Computed values

* interfacial Ru in the Ir(111)/N-TiN(111) coincidence interface (N-terminated TiN), Γ = 1/1.02 atoms/nm², 16:13 interface supercell, twisted by 13.9°, TiN lattice strained 0.8% and 0.8%: r2SCAN meta-GGA (remark: not checked against measurements; an idealized interface, with no sites tried inside the TiN) segregation energy at the most stable site, relative to a substitutional site in bulk Ir (negative = favorable segregation) -0.08 eV
* tetragonal rutile SnO₂, Hᵢ–In_Sn complex, charge +1, spin 1/2, about C1 symmetry, nucleus: Sn with 6 O at 2.00 to 2.17 Å, 2.17 Å from the atom with the most spin: r2SCAN on HSE06 geometries spin-up minus spin-down electron count in the atom's Voronoi cell -0.007 electrons
* (001) facet of monoclinic HfO₂ hydroxylated to 7.6 bridging OH sites per nm², band of the antisymmetric Hf-O stretch of OH bonded to two Hf (mixed with the symmetric Hf-O stretch of OH bonded to two Hf; bend of OH bonded to two Hf; 4 modes per cell), in-plane cell area of 1.1 nm²: DFT (PBEsol) (remark: not checked against measurements; less sure, as it couples to atoms that were held; rough, from few k-points) per-cell infrared absorption intensity summed over x and y in the surface plane 570 km/mol
* COOH on Rh(211) in the presence of preadsorbed acac (1.7 ligands/nm²), 1.78 nm² cell, acac: acetylacetonate: rev-vdW-DF2 (remark: this method missed its lab check on clean surfaces; the clean surface's cell may differ in width) weakening of adsorption relative to the clean surface (positive if weaker) -0.32 eV
* amorphous indium zinc oxide with an atomic In:Zn ratio of 1:3, In atom (bonded to 6 O at 2.13 to 2.27 Å), defect-free, melt-quenched sample 6: HSE06 on r2SCAN geometries (remark: such values missed their lab check, which had only other elements; a learned potential made the glass) nuclear quadrupole interaction constant C_Q(¹¹⁵In) -135 MHz
* gaseous Zr(tBu)(OMe)3, name: (tert-butyl)trimethoxozirconium: PBE0-D3(BJ)//ωB97X-D3(BJ) (remark: not checked against measurements) VIE 7.45 eV, adiabatic ionization potential 6.68 eV
* B1 MgO, Pd_Mg, spin magnetic moments of 2 and 1 μB in charge states 0 and -1, respectively: r2SCAN meta-GGA (remark: this method missed its lab check) (0/-1) acceptor level above the valence band 3.68 eV, (0/-1) acceptor level below the conduction band 2.01 eV
* c-Si, Crᵢ–Zn_Si complex, charge +1, spin 3/2, about C3v symmetry, nucleus: Zn with 4 Si at 2.28 to 2.55 Å and 1 Cr at 2.45 Å, part of the defect, 2.45 Å from the atom with the most spin: HSE06 hybrid DFT (remark: may be spin-contaminated) CQ(⁶⁷Zn) -50.4 MHz, η_EFG 0.00, spin-up minus spin-down electron count in the atom's Voronoi cell -0.141 electrons, PAW-sphere s spin population of the atom -0.002 electrons, integrated p spin density inside the atomic PAW sphere -0.071 electrons, Nd↑ − Nd↓ in the atom's PAW sphere 0.001 electrons
* gaseous MoBr(CO)3, name: bromotricarbonylmolybdenum: binary-encounter-Bethe (BEB) theory on G0W0 levels//ωB97X-D3(BJ) (remark: not checked against measurements) total electron impact ionisation cross-section at 10 eV 0.367 Å², total electron impact ionisation cross-section at 12 eV 1.39 Å², total electron impact ionisation cross-section at 15 eV 3.41 Å², total electron impact ionisation cross-section at 20 eV 7.14 Å², total electron impact ionisation cross-section at 30 eV 12.8 Å², total electron impact ionisation cross-section at 50 eV 17.3 Å²
* gaseous VS, name: vanadium monosulfide: binary-encounter-Bethe (BEB) theory on G0W0 levels//ωB97X-D3(BJ) (remark: not checked against measurements) total electron impact ionisation cross-section at 50 eV 9.43 Å², total electron impact ionisation cross-section at 70 eV 9.52 Å², total electron impact ionisation cross-section at 100 eV 9.02 Å², total electron impact ionisation cross-section at 200 eV 7.03 Å², total electron impact ionisation cross-section at 500 eV 4.11 Å², total electron impact ionisation cross-section at 1000 eV 2.49 Å²
* Nb in place of one Ti atom 0.2 Å below the TiN(100) surface: rev-vdW-DF2 (remark: this method missed its lab check on pure metals) substitution energy of Nb for Ti relative to bulk Nb and bulk Ti 1.33 eV
* HfZrO4 [Pc], Ta on Hf's site next to interstitial H, net spin 0 μB at charge -2 and 1 μB at charge -3: r2SCAN meta-GGA (remark: from an extrapolated curve; such barriers missed their lab check, and real ones can be far lower) ΔEb for e⁻ capture (Marcus), initial charge state -2 0.11 eV
* In-Ga-Zn oxide (amorphous, 3:1:1 metal atomic ratio), nearest metal to an H on metal at an O vacancy holding one H (charge +1): LAK ΔSCF on r2SCAN geometries (remark: not checked against measurements; a learned potential made the glass; without the cell's charged background, about 0.2 eV higher per unit of positive charge; some sites include a lasting rearrangement of the glass) min. ΔBE(In 3d) (10 In sites, vs. mean In BE of the defect-free film) -0.21 eV, shift in In 3d core-electron binding energy (ΔCEBE) from the In average of the film without defects, maximum of 10 indium sites 0.54 eV, In 3d XPS binding energy shift from the indium average of the defect-free film, mean of the 6 sites coordinated to 4 O and 1 H 0.18 eV, In 3d XPS binding energy shift from the indium average of the defect-free film, mean of the 4 sites coordinated to 5 O and 1 H 0.07 eV
* monoclinic ZrO₂ [P2₁/c], Y_Zr–Ti_Zr complex, charge 0, spin 1/2, about C1 symmetry, nucleus: O with 1 Ti at 2.07 Å and 3 Zr at 2.19 to 2.48 Å, 2.66 Å from the atom with the most spin: DD-PBE0 on HSE06 geometries (remark: a lower, rearranged state exists) ¹⁷O A_iso -4.35 MHz, uniaxial hyperfine constant b of the oxygen-17 nucleus (A∥ = a + 2b) -4.56 MHz, ¹⁷O CQ -0.95 MHz, spin-up minus spin-down electron count in the atom's Voronoi cell 0.024 electrons
* SiO₂ on (001)-oriented Si with 1.5% compressive biaxial strain applied, interstitial O (charge -1; spin moment 1 μB; 4.1 Å into the amorphous SiO2 from the interface; nearest its centre are O at 0.0 Å, Si at 1.6 Å and Si at 1.6 Å) in a stack: PBEsol on HSE06 geometries (remark: atoms' shifts narrowly missed their lab check; one small model of the interface; includes a wider rearrangement of the stack; atoms move off their sites; a lower structure may be missing) initial-state contribution to the defect-induced O 1s binding-energy shift ΔEB of an individual atom 2.7 Å from the defect center (algebraically higher of 2 distinct shifts at that distance) -0.26 eV, defect-induced initial-state O 1s CLS of a single atom at 2.8 Å from the centre of the defect -0.01 eV, defect-induced initial-state O 1s CLS of a single atom at 3.0 Å from the centre of the defect -0.80 eV, defect-induced initial-state Si 2p CLS of a single atom at 3.2 Å from the centre of the defect -0.47 eV, defect-induced initial-state Si 2p CLS of a single atom at 3.3 Å from the centre of the defect -0.06 eV, defect-induced initial-state Si 2p CLS of a single atom at 3.6 Å from the centre of the defect -0.04 eV
* N₂_i molecule in a-In-Ga-Zn-O at an In:Ga:Zn atomic ratio of 2:3:1, averaged over sites bordering voids: HSE06 (relaxed in HSE06) + transition-state theory with r2SCAN prefactors (remark: a learned potential made the glass; not checked against measurements; a lower hop is often missed; one hop doesn't show how mobile it is) common logarithm of the N₂ jump rate over the lowest barrier, per second, 100 °C, charge state 0 -16.2, common logarithm of the N₂ jump rate over the lowest barrier, per second, 250 °C, charge state 0 -7.9, common logarithm of the N₂ jump rate over the lowest barrier, per second, 400 °C, charge state 0 -3.4
* gas-phase dissociative electron attachment e⁻ + SnMe3(NiPr2) → SnMe2(NiPr2) + CH3⁻: ωB97M-V//ωB97X-D3(BJ) (remark: not checked against measurements) thermochemical reaction threshold ΔE(0 K) 2.80 eV
* w-AlN, Nᵢ–Ga_Al complex, charge +1, spin 1, about Cs symmetry, nucleus: Al with 4 N at 1.86 to 1.90 Å, 5.28 Å from the atom with the most spin, mean of 2 alike: r2SCAN on HSE06 geometries quadrupole coupling constant CQ(²⁷Al) -2.61 MHz, spin-up minus spin-down electron count in the atom's Voronoi cell 0.004 electrons
* rhombohedral LaAlO₃ [R3̄c], Mn_Al, spin magnetic moments of 3 and 4 μB in charge states +1 and 0, respectively: HSE06 hybrid DFT (remark: such energies were too low in their lab check) vertical photoluminescence energy for electron capture at charge +1 1.47 eV, vertical photoionisation energy for electron release from charge state 0 4.25 eV, vertical optical emission energy, defect to valence band, charge 0 before capture 1.21 eV, vertical absorption energy for exciting a valence band electron to the defect at charge +1 3.99 eV
* amorphous indium gallium oxide with an atomic In:Ga ratio of 2:1, O atom (bonded to 2 In and 1 Ga; 2.73 Å from the defect) at an O vacancy with one H 4.4 Å away (charge +1; as H on metal; the missing O was bonded to 1 In and 2 Ga; the metals nearest to the vacant site are Ga at 2.1 Å, Ga at 2.5 Å, In at 2.7 Å, In at 3.1 Å and Ga at 3.2 Å): r2SCAN meta-GGA (remark: such values missed their lab check; a learned potential made the glass) ¹⁷O quadrupolar coupling constant C_Q 5.04 MHz, quadrupolar asymmetry 0.53
* zinc-blende SiC, B_C–B_C complex, 3C polytype, charge -1, spin 1/2, about C2v symmetry, nucleus: Si with 2 C at 1.88 Å and 2 B at 1.96 to 1.97 Å, 1.96 Å from the atom with the most spin: r2SCAN on HSE06 geometries (remark: the isotropic part lacks core polarization) ²⁹Si isotropic hf coupling (Axx + Ayy + Azz)/3 11.6 MHz, anisotropic HF interaction constant b for ²⁹Si (defined by A∥ = a + 2b) -24.2 MHz
* CuI adsorbed on Al/Cu-terminated η2-CuAl(001) (axes b < c < a): r2SCAN+rVV10//rev-vdW-DF2 (remark: the same calculation in rev-vdW-DF2 missed its lab check) Ead (negative = bound) -3.64 eV, reaction energy of formation from solid copper, gaseous HI and gaseous H₂ -1.63 eV
* MoO₂Cl₂ on clean NiO(100), undissociated, 0.73 molecules/nm²: RPBE-D3//r2SCAN+rVV10 (remark: not checked against measurements; no Hubbard U) energy of adsorption, negative when adsorption is favorable -1.77 eV
* amorphous indium gallium oxide with an atomic In:Ga ratio of 1:5, O atom (bonded to 4 Ga; 3.94 Å from the defect) at an O vacancy holding two H (charge +2; as one H on metal and a hydroxyl; the missing O was bonded to 3 Ga; nearest metals Ga at 1.8 Å, Ga at 2.1 Å, Ga at 2.1 Å, Ga at 3.1 Å and Ga at 3.6 Å): r2SCAN meta-GGA (remark: not checked against measurements; a learned potential made the glass; without the cell's charged background, about 0.2 eV higher per unit of positive charge; with the core hole its sign may differ) O 1s binding energy shift without final-state effects, relative to the O average in the defect-free film 0.43 eV, initial-state oxygen 1s core-electron binding energy minus that of the same atom without the defect 0.10 eV
* In-Ga-Zn oxide (amorphous, 3:2:1 metal atomic ratio), Ga atom (bonded to 4 O; 3.14 Å from the defect) at an O vacancy holding one H (charge -1; as H on metal; the missing O was bonded to 2 In, 1 Ga and 1 Zn; nearest metals Ga at 1.6 Å, In at 2.1 Å, In at 2.2 Å, Zn at 2.9 Å and Zn at 3.0 Å): r2SCAN meta-GGA (remark: not checked against measurements; a learned potential made the glass; it may ionize in a larger cell; metals trap two of the electrons, and in HSE06 such forms are almost never as stable as charge +1; without the cell's charged background, about 0.2 eV higher per unit of positive charge; with the core hole its sign may differ) Ga 1s binding energy shift without final-state effects, relative to the Ga average in the defect-free film -0.33 eV, initial-state gallium 1s core-electron binding energy minus that of the same atom without the defect -0.31 eV
* reaction Ru(dmpd)2* → Ru(dmpd)* + dmpd* on Ru(10-15) precovered with 5.9 O per nm², 1.69 nm² cell, dmpd: 2,4-dimethylpentadienyl: harmonic transition-state theory on r2SCAN+rVV10//rev-vdW-DF2 (remark: the same calculation in rev-vdW-DF2 missed its lab check on clean surfaces' barriers; the layer rearranges into a higher form than its reference, and a lower one may exist; the search may have missed a lower arrangement of the layer; only an estimate, as no saddle converged; may be too fast, as any rise to the separated fragments isn't counted; DFT didn't follow the whole path) log10 kf(200 °C) in s⁻¹ 6.7, log10 kf(300 °C) in s⁻¹ 8.1, log10 kf(400 °C) in s⁻¹ 9.0, log10 of the reactive sticking coefficient at 300 °C, neglecting site blocking by the layer 0.0
* alpha-quartz SiO₂, Sn_Si–S_O complex, lowest formation energy configuration for each q: r2SCAN meta-GGA (remark: not checked against measurements) relaxation volume ΔV_rel of the -1 charge state, Fermi energy at the valence band edge 49.5 Å3, relaxation volume of the defect with charge -1, electron chemical potential at the CBM 34.6 Å3
* aqueous conversion of [Au(C3H2O4)2]⁻ (square planar, singlet, ligand bound by 4 carboxyl O) to [Au(C3H2O4)(C3H3O4)(OH)]⁻ (square planar, singlet, ligand bound by 3 carboxyl O, protonated at carboxyl O), balanced by liquid water; ligand, in any protonation state: malonate: ωB97M-V/SMD//B3LYP-D4 with no outer waters (remark: not checked against measurements) standard ΔG at 25 °C 7.2 kJ mol⁻¹
* cubic Y2O3 [Ia-3], Cl on O's site, net spin 0 μB at charge +1 and 1 μB at charge 0: DD-r2SCAN (remark: such values missed their lab check) structural relaxation energy of the q = +1 state from the atomic positions of the q = 0 state 1.36 eV, Huang–Rhys factor in charge state +1, starting from the geometry of charge state 0 36, accepting-mode phonon energy ħΩ for charge state +1, along the +1/0 configuration coordinate 34 meV, accepting-mode phonon energy ħΩ for charge state 0, along the +1/0 configuration coordinate 35 meV
* amorphous gallium zinc oxide with an atomic Ga:Zn ratio of 5:1, O vacancy holding one H (charge 0; as H on metal; the missing O was bonded to 2 Ga and 1 Zn; nearest metals Ga at 1.6 Å, Ga at 1.9 Å, Zn at 2.3 Å, Ga at 3.0 Å and Ga at 3.3 Å): HSE06 on r2SCAN geometries (remark: not checked against measurements; a learned potential made the glass; this form is never the stable one in HSE06) RMS field spread σB of the whole In, Ga and H EPR hyperfine pattern about its center of gravity 61.8 mT, rms EPR linewidth ΔB_rms (whole pattern, In, Ga and H hyperfine structure, top-contributing nucleus left out) 23.9 mT, spin PR (fraction of the ~170-atom supercell) 0.045
* decomposition of adsorbed COH into adsorbed OH and adsorbed C on Al/Cu-terminated θ-CuAl₂(101): r2SCAN+rVV10//rev-vdW-DF2 (remark: the same calculation in rev-vdW-DF2 missed its lab check) reaction barrier measured from the adsorbed reactant 0.15 eV
* aqueous cleavage of the Si-Sb bond of SiH2(OH)-SbH2 (a cluster model of antimony-doped silicon) by F⁻ with NH4⁺, associative mechanism, 3 additional explicit waters, preformed etchant complex at 1 mol/L: ωB97M-V/SMD//B3LYP-D4 (remark: this method missed its lab check; in ωB97M-V/SMD it lies below a neighboring minimum, so is no barrier from that side) ΔG_TS2 relative to the free reactants (Si-Sb breaking, T = 25 °C) 13.6 kJ mol⁻¹